Calculated properties

r²SCAN predicts that Zr8Fe3Cu (C222) has a spontaneous magnetization of 0.22 T and a spin polarisation at the Fermi level of -29 %. r²SCAN predicts that Pt3Co8 (C2/m) has a modulus of rigidity (G) of 85.6 GPa, a Young's modulus of 227 GPa, a Poisson's ratio of 0.33, a ρ of 13.1 g/cm³, a K of 218 GPa and an AU of 1.6. r²SCAN predicts that CdScO(AsO4) (C2/c) has a r2SCAN Eg w/o SOC of 2.73 eV. r2SCAN+rVV10 shifted to the HSE06 gap gives CuBr-IV (P4/nmm) a calculated absorption edge offset above Eg of 0.03 eV, a photon energy at which the direct absorption coefficient reaches 10 μm⁻¹ of 4.41 eV, a direct optical absorption coefficient α at λ = 589 nm of 0.00 per μm and a limiting efficiency of a 0.5-micrometre-thick solar cell based on the direct absorption spectrum of 10.5 %. r²SCAN gives Au4Th3 (R-3) an intraband plasma frequency of 2.14 eV, a r.m.s. Fermi speed of 2.20 ×10⁵ m/s, a ρ·λ of 26.1 ×10⁻¹⁶ Ω m², a min. plasma freq. of 1.94 eV, a largest intraband plasma frequency of 2.24 eV and a ρλ along the most favorable axis of 24.7 ×10⁻¹⁶ Ω m². HSE06 predicts that C20H39N5O7 (P1) has a calculated minimum direct band gap of 5.92 eV and a calculated energy gap including spin-orbit interaction of 5.92 eV. r²SCAN gives Sc2PTe (R-3m) a n(Te 5p) per atom summed over filled states of 4.7 and a barycentre of the filled part of the Te 5p band referenced to the Fermi energy of -3.84 eV. r²SCAN predicts that Pd2TiMg3 (Fd-3m) has a n(Ti 3d) per atom summed over filled states of 3.0, a barycentre of the filled part of the Ti 3d band referenced to the Fermi energy of -1.95 eV, a n(Pd 4d) per atom summed over filled states of 9.4 and a barycentre of the filled part of the Pd 4d band referenced to the Fermi energy of -3.64 eV. r²SCAN gives YCrB4-type AlTmB4 an average atomic basin volume of thulium from Bader analysis of 12.8 Å^3, an average atomic basin volume of aluminum from Bader analysis of 4.6 Å^3 and an average atomic basin volume of boron from Bader analysis of 10.5 Å^3. r²SCAN gives IrInGe (P4/nmm) a shortest Ir–Ge bond length of 2.50 Å and a shortest Ir–In bond length of 2.82 Å. r²SCAN gives W2V3Si3 (Ibam) an interband imaginary permittivity ε″ at 0.5 eV of 83, an interband imaginary permittivity ε″ at 0.75 eV of 56, an interband imaginary permittivity ε″ at 1 eV of 51, an interband imaginary permittivity ε″ at 1.25 eV of 42, an interband imaginary permittivity ε″ at 1.5 eV of 32 and an interband imaginary permittivity ε″ at 2 eV of 26. r²SCAN gives Zr7Mg2 (P-31m) a density of states at the Fermi energy of 0.88 per eV per atom. r2SCAN+U+rVV10 predicts that CoMoO4Cl (P4/nmm) has an electron effective mass in the ab plane of 5.8 m₀ and an electron effective mass along c of 9.9 m₀. r²SCAN predicts that GaAg2Mg6 (Immm) has an interband imaginary permittivity ε″ at 3 eV of 5.0 and an interband imaginary permittivity ε″ at 5 eV of 1.2. r²SCAN predicts that LaPd4In6 (P-6m2) has a mean Bader effective charge QB of La of 1.56 e, a mean Bader effective charge QB of Pd of -0.87 e and a mean Bader effective charge QB of In of 0.32 e. r2SCAN+U predicts that EuCuSe2O6 (C2/c) has a spontaneous magnetization of 0.47 T and a spin polarisation at the Fermi level of 100 %. r²SCAN predicts that CuPd2Fe (I4/mmm) has a bulk modulus K of 180 GPa. r²SCAN gives Hf2CuGa (Amm2) a n(Ga 4p) per atom summed over filled states of 2.6 and a barycentre of the filled part of the Ga 4p band referenced to the Fermi energy of -2.70 eV. r2SCAN+U predicts that NiCaNa2F6 (P21/c) has a ΘCW of -0.12 K. r2SCAN+U gives V4Zn2O9 (P-1) an elastic modulus c24 of -7.2 GPa, an elastic modulus c25 of -3.7 GPa, an elastic modulus c26 of 3.2 GPa, an elastic modulus c34 of 1.0 GPa, an elastic modulus c35 of -8.1 GPa and an elastic modulus c36 of 1.9 GPa. r2SCAN+rVV10 predicts that K4RbI4Br (I4/m) has a V/N of 42 Å³/atom. r²SCAN gives CuYSrS3 (Pnma) a shortest Cu–S bond length of 2.32 Å, a shortest Y–S bond length of 2.72 Å and a shortest Sr–S bond length of 3.00 Å. r²SCAN predicts that ScFeSr2AsO3 (P4/nmm) has a bulk modulus K of 91 GPa. r2SCAN+rVV10 gives C8H22I4N2Pb (P21/c) a bulk modulus K of 12 GPa.